aqueous [Ce(SO4)(H2O)7]²⁺, tricapped trigonal prismatic, singlet, ligand bound by 2 sulfuryl O; ligand, in any protonation state: sulfate | B3LYP-D4/C-PCM with no outer waters | shortest bond length from Ce to the ligand's sulfuryl O: 2.323 Å | longest bond length from Ce to the ligand's sulfuryl O: 2.353 Å | shortest bond distance between cerium and an aqua ligand: 2.462 Å | longest Ce–O(H2O) bond: 2.499 Å